Q: What does RPBE give for GaN in P6$_3$mc (wurtzite, uniaxial compression along [2$\bar{1}$$\bar{1}$0], all other stress components relaxed) (remark: past the first instability in r2SCAN)?
A: The σ$_{true}$ (compression positive) at compressive strain ε = 27% is 127.6 GPa and the σ$_{true}$ (compression positive) at compressive strain ε = 28% is 107.2 GPa.